Simulation summary

PBE+rVV10L predicts that Na3AgF4 (space group Pm-3m) (remark: doubtful: it includes the strain energy of another functional's geometry) has an energy of mixing from AgF and NaF in the Fm-3m structure of 22.70 meV/atom.